First-principles data

ScNb4Ru5 (P4/mmm) / r²SCAN / calculated band gap E$_g$: 0.00 eV
Rb$_4$Th$_2$(P$_2$Se$_6$)$_3$ (P$\bar{1}$) / r2SCAN+rVV10 / ΔE$_{hull}$: 0.0 meV per atom / cohesion energy: 3.77 eV per atom / density ρ: 4.64 g/cm³ / DFT+SOC formation energy: -0.899 eV per atom
NaBS$_2$O$_8$ (P2/c) / r²SCAN / bulk modulus B$_0$: 33 GPa
Ag$_3$In$_2$Sn$_2$ (C2/m) / r²SCAN / d$_{NN}$(Ag–In): 2.86 Å / d$_{NN}$(Ag–Sn): 2.92 Å
CaMg$_8$Ir$_4$ (I4/mmm) / r²SCAN / lightness (L*): 75 / colour parameter a*: -3 / CIE 1976 b* coordinate: 6 / C*$_{ab}$: 6
Na2Sr3CeS6 (C2/m) / r2SCAN+rVV10 / E(VB) − E(VB−1): 0.00 eV
SrMn$_2$O$_6$ (P$\bar{3}$1m) / r2SCAN+U / optical dielectric constant (real part, 633 nm): 4.0 / dielectric loss factor ε″ at 633 nm wavelength: 0.96
K$_2$Sb$_2$SeS$_3$ (P1) / r2SCAN+rVV10 / heat of formation: -0.85 eV per atom
BaSn$_2$Bi$_3$ (Pmmn) / r2SCAN+rVV10 / Ba 5d contribution to N(E$_F$) in states per eV per Ba atom: 0.29 / Sn 5s contribution to N(E$_F$) in states per eV per Sn atom: 0.039 / Sn 5p contribution to N(E$_F$) in states per eV per Sn atom: 0.25 / Bi 6s contribution to N(E$_F$) in states per eV per Bi atom: 0.016 / Bi 6p contribution to N(E$_F$) in states per eV per Bi atom: 0.35
Sr$_6$MgAu (Amm2) / r²SCAN / magnetization: 0.015 T
Mg2B25 (P-4n2) / r²SCAN / bulk modulus B$_0$: 204 GPa
InPuO$_4$(OH)$_2$ (P$\bar{1}$) / r²SCAN / V/N: 11.6 A^3/atom
La$_6$RhO$_{12}$ (R$\bar{3}$) / r²SCAN / mean Rh spin magnetic moment including the spin polarization it induces: 3 μB
NaRh(CO$_3$)$_2$ (R$\bar{3}$) / r²SCAN / C$_{15}$: -3.0 GPa
Co$_2$MnPaO$_6$ (P1) / r2SCAN+U / Mn magnetic moment: 3.37 μB / Pa magnetic moment: 0.04 μB
Ca$_6$Ag$_5$Sb (Immm) / r²SCAN (remark: metallic, and in good metals electrons carry most of the heat) / Pugh's ratio B/G: 1.90 / v$_l$: 3.81 km/s / v$_t$: 2.12 km/s / average elastic wave velocity v$_m$: 2.36 km/s / Debye temperature: 238 K / lower limit of lattice thermal conductivity: 0.51 W m-1 K-1
Cu2AsSe4 (P-42m) / r²SCAN / Cu 3d contribution to N(E$_F$) in states per eV per Cu atom: 0.72 / As 4s contribution to N(E$_F$) in states per eV per As atom: 0.032 / As 4p contribution to N(E$_F$) in states per eV per As atom: 0.082 / Se 4p contribution to N(E$_F$) in states per eV per Se atom: 0.90
HfRh$_8$ (I4/mmm) / r²SCAN / mean net atomic charge of Hf from Bader analysis: 1.79 e / mean net atomic charge of Rh from Bader analysis: -0.22 e
NiMn$_7$(PO$_4$)$_{12}$ (P1) / r2SCAN+U / d$_{NN}$(P–O): 1.51 Å / d$_{NN}$(Mn–O): 1.85 Å / d$_{NN}$(Ni–O): 1.89 Å
Ra$_2$ZnMoO$_6$ (Fm$\bar{3}$m) / r²SCAN / bulk modulus B$_0$: 133 GPa
CaCu6Sn6 (Immm) / r²SCAN / absorptive part of the interband relative permittivity at 3 eV: 13 / absorptive part of the interband relative permittivity at 5 eV: 6.6
Cr3Ni12In (P4/mmm) / r²SCAN / occupation n_5p per In atom: 2.5 / mean energy of the filled indium 5p states measured from the Fermi level: -4.17 eV
Ba8Bi3Sb2 (Cmmm) / r2SCAN+rVV10 / V/N: 45.9 A^3/atom
La$_3$Ni$_6$Rh$_2$Pt (R$\bar{3}$m) / r²SCAN / calculated band gap including spin-orbit coupling: 0.00 eV